First-principles data

Formula & Symmetry & Case & Theory & Remark & Result \\
\hline
HF2⁻ attack on a GeH(SiH3)2-SiH3 cluster representing SiGe with Ge–Si bond rupture in aqueous medium & - & 3 extra explicit H2O, [etchant] = 1 M, direct route, no adduct & PBE0-D3(BJ)/SMD//B3LYP-D4 & this method missed its lab check; ωB97M-V's barriers for Ge and SiGe are far above those from measured etch rates & free energy of activation ΔG_act (25 °C, max. rise from reactants or any prior minimum) 175.0 kJ mol⁻¹; common logarithm of the transition-state theory (TST) rate per bond per second in 1 molar etchant at 25 °C -17.9 \\
the gas-phase reaction MoO2Br2 + HOSiH2OSiH2OH → MoO(OSiH2OSiH2OH)(OH)Br2 & - & path: proton relay through the neighboring OH; second reactant: a molecular model of a pair of neighbouring silanols; surface modeled: silica & ωB97M-V//ωB97X-D3(BJ) & not checked against measurements; the direct proton transfer may be lower & 298 K activation enthalpy for the singlet channel measured from the separated-reactant asymptote 39.6 kJ mol⁻¹ \\
single Li atom on freestanding 1H-WSe2 monolayer with two adjacent Se vacancies in the top Se layer & - & - & RPBE on r²SCAN+rVV10 geometries & the same calculation in r2SCAN+rVV10 missed its lab check & adsorption energy at the most stable site, relative to the isolated atom (positive = bound) 2.01 eV; energy at the penetration transition state, referenced to the free atom 1.85 eV; energy at the most stable site relative to an adatom on the pristine sheet -1.33 eV; ETS for penetration vs. adatom on the pristine sheet 2.53 eV \\
cubic GaAs & - & V_Ga–O_As complex, lowest-energy structure taken separately for each charge & DD-r²SCAN & - & algebraically smallest eigenvalue of Pij, the elastic dipole tensor, in the 0 charge state (positive if the crystal expands) -18.6 eV; middle principal value of the elastic dipole tensor Pij at q = 0 (positive = expands the crystal) -18.6 eV; largest principal value of the elastic dipole tensor in charge state 0 (positive for lattice expansion) -2.1 eV \\
dimer-reconstructed Ge(100)-(2×1) surface with each dimer atom capped by one H & - & etch step (*Ge)2(*GeH)GeH + N2O(g) → (*Ge)(*GeH)GeH-O-*Ge + N2(g) (N2O inserting O into the Ge-Ge back bond), cell area 1.28 nm² & HSE06-D3(BJ)//r²SCAN+rVV10 & not checked against measurements & adsorption energy of the reactant in the initial state, negative when bound -0.20 eV \\
Al(N(CH3)2)2(acac) adsorbed on Al-terminated θ-CuAl2(001) & - & acac: acetylacetonate & detailed balance with unit sticking on rev-vdW-DF2 & this method missed its lab check on binding energies & log10 of the desorption rate constant in s⁻¹ at 200 °C -7.4; log10 of the desorption rate constant in s⁻¹ at 300 °C -2.4; log10 of the desorption rate constant in s⁻¹ at 400 °C 1.0 \\
rutile TiO2 with 3 substitutional Sc_Ti and 1 interstitial Sc in 16 formula units & - & most stable of the configurations considered, sp. gr. P1, a ≤ b (ideal rutile axes), single domain at 0 K, cell fixed at its stress-free shape and volume & LDA & the same calculation in r2SCAN+rVV10 missed its lab check; the rutile cell can't hold a distortion that may lower it; undoped rutile TiO2 comes out much too soft & orientationally averaged static dielectric constant 50.8; zero-frequency relative permittivity along a 46.8; zero-frequency dielectric constant for E ∥ b 46.8; static permittivity parallel to the c axis 58.8 \\
atomic N adsorbed on bare bixbyite In2O3(111) & - & coverage 0.56 per nm² & r²SCAN+rVV10 & not checked against measurements; the gap nearly closes, so it's sensitive to the cell and method; a bond of the surface opens & binding energy to the surface (negative if bound) -2.14 eV; adsorption energy E_ads, with ½ E(N2) as the adsorbate reference 2.65 eV \\
bare amorphous InGaZnO4 substrate & - & surface O atom (bonded to Ga, and to W of the adsorbate; 0.2 Å below the adsorbate-free surface's top heavy atom) beside intact adsorbed WF6, θ = 0.86 nm⁻² & PBEsol ΔSCF on r²SCAN+rVV10 geometries & its lab check passed, but had no case like this; one small patch, and a learned potential made the glass; partly dissociated, with a bond stretched by over 18%; a bond of the surface opens & O 1s binding energy (referenced to the vacuum level of the adsorbate-free surface, calibrated to one measured line) 537.87 eV; oxygen 1s core-electron binding energy shift (ΔCEBE) from the same level in the substrate 1.79 eV \\
amorphous multicomponent oxide with In, Ga and Zn cations in a mole ratio of 3:1:1 & - & In atom (neighbours O at 2.06, 2.08, 2.14, 2.18 and 2.28 Å; nearest metal In at 3.22 Å; 2.65 Å from the defect) at interstitial H (charge +1; as a hydroxyl; nearest metals Ga at 2.5 Å, Zn at 2.6 Å, In at 2.7 Å, In at 2.9 Å and In at 3.1 Å) & HSE06 ΔSCF on r²SCAN geometries & not checked against measurements; a learned potential made the glass; without the cell's charged background, about 0.2 eV higher per unit of positive charge & In 3d binding energy relative to the average for indium in the defect-free film 0.46 eV \\
amorphous multicomponent oxide with In, Ga and Zn cations in a mole ratio of 4:2:3 & - & In atom (bonded to 6 O; 3.61 Å from the defect) at interstitial H (charge +1; as a hydroxyl; nearest metals Ga at 2.3 Å, Zn at 2.4 Å, Ga at 2.8 Å, In at 3.1 Å and Zn at 3.2 Å) & LAK on r²SCAN geometries & such values missed their lab check, which had only other elements; a learned potential made the glass & C_Q (e²qQ/h) of ¹¹⁵In 122 MHz \\
Si-Si bond scission by OH⁻(aq) in Si(OSiH3)(SiH3)2-SiH3 (a molecular model of Si under native oxide) & - & associative pathway, 3 additional explicit waters, etchant concentration 1 mol/L & PBE0-D3(BJ)/SMD//B3LYP-D4 & this method missed its lab check; the change with temperature is unreliable; rough, as its top isn't a saddle & common logarithm of the transition-state theory (TST) rate per bond per second in 1 molar etchant at 80 °C 5.3 \\
gas-phase reaction of TiCl4 with (CH3)3CNH2 to form Ti((CH3)3CNH)Cl3 by proton transfer and HCl elimination & - & - & r²SCAN-D4//ωB97X-D3(BJ) & the same calculation in ωB97M-V missed its lab check on activation energies & 298 K activation enthalpy for the singlet channel measured from the separated-reactant asymptote 43.0 kJ mol⁻¹ \\
Cu2O(s) & Pn-3m & etch reaction 1/2 Cu2O(s) + Htfac(g) → Cu(tfac)(g) + 0.5 H2O(g) (tfac = trifluoroacetylacetonate) & HSE06-D3(BJ)//r²SCAN+rVV10 & only r2SCAN+rVV10 has a lab check's verdict & overall reaction energy per removed atom 1.82 eV \\
gas-phase dissociative electron attachment e⁻ + SiCpH → SiH⁻ + Cp & - & - & PBE0-D3(BJ)//ωB97X-D3(BJ) & not checked against measurements & thermochemical threshold at 0 K 1.78 eV \\
amorphous In-Ga-Zn oxide (In:Ga:Zn = 5:1:6) & - & In atom (neighbours O at 2.01, 2.04, 2.22 and 2.51 Å; H at 1.89 Å; nearest metal In at 3.22 Å; 1.89 Å from the defect) at an O vacancy holding one H (charge +1; as H on metal; the missing O was bonded to 2 In and 2 Zn; nearest metals Zn at 2.0 Å, In at 2.2 Å, Zn at 2.2 Å, In at 2.3 Å and Ga at 3.7 Å) & LAK ΔSCF on r²SCAN geometries & not checked against measurements; a learned potential made the glass; without the cell's charged background, about 0.2 eV higher per unit of positive charge & In 3d binding energy relative to the average for indium in the defect-free film 0.19 eV \\